rev-vdW-DF2 predicts that BH2OC(CH3)(CHC(CH3)(O))(ads) on Ru(10-15) (remark: this method missed its lab check) has an adsorption energy ΔE_ads (exothermic negative) of -3.12 eV and a formation energy relative to BH3(g), H2O(g), CH4(g) and H2(g) of 0.43 eV.
rev-vdW-DF2//r²SCAN+rVV10 gives HBr adsorbate on Si(111) with a complete Si–CH3 termination layer (coverage 0.87 per nm², intact) (remark: not checked against measurements) an adsorbate binding energy Eb (more negative = stronger binding) of -0.13 eV.